Simulation summary

Task: estimate the r2SCAN meta-GGA result for a Ga atom (bonded to 5 O; to 4 O without the defect; 2.51 Å from the defect) at interstitial H (charge -1; as a hydroxyl; nearest metals Ga at 2.5 Å, In at 2.7 Å, Ga at 2.8 Å, In at 3.0 Å and Zn at 3.1 Å) in a-InGaZnO (In:Ga:Zn = 1:1:2) (remark: not checked against measurements; a learned potential made the glass; the structure isn't a minimum in HSE06; metals trap two of the electrons, and in HSE06 such forms are almost never as stable as charge +1; includes a lasting rearrangement of the glass; without the cell's charged background, about 0.2 eV higher per unit of positive charge; with the core hole its sign may differ).
Answer: initial-state chemical shift of the Ga 1s binding energy from its mean in the defect-free film 0.59 eV and initial-state Ga 1s core-level shift (CLS) from the same atom's binding energy in the pristine structure 0.43 eV

Task: estimate the HSE06 on r2SCAN geometries result for an O atom (bonded to 2 In and 1 Zn; 3.94 Å from the defect) at an O vacancy (charge 0; the missing O was bonded to 3 In and 1 Zn; nearest metals In at 1.5 Å, In at 2.0 Å, Zn at 2.8 Å, In at 2.8 Å and In at 3.3 Å) in low-density amorphous InGaZnO4 (5.24 g/cm³) (remark: such values missed their lab check; a learned potential made the glass).
Answer: ¹⁷O quadrupolar coupling constant C_Q 4.49 MHz

Task: estimate the r2SCAN with HSE06 band edges result for As replacing O (As_O) in cuprite Cu2O (remark: such peaks were too low in GaN; this method missed its lab check on levels).
Answer: peak emission energy Eem for hole capture at charge -1 (if radiative) 1.09 eV

Q: What does PBE0-D3(BJ) on r2SCAN+rVV10 geometries give for the reaction Si-O + NH3 → Si-NH2 + H-O of one molecule with one Si-O bond in Si36O75H6 model of amorphous SiO2 with a 1:6 OH-to-Si ratio (3-bond average, typical sites) (remark: barely checked against measurements; the glass is a bond-switching model; probably about 0.2 eV too low, to judge by coupled cluster on molecules)?
A: The transition-state energy relative to the gas-phase molecule and pristine glass is 1.64 eV and the E_act with respect to the molecule's most favorable state next to the bond is 1.91 eV.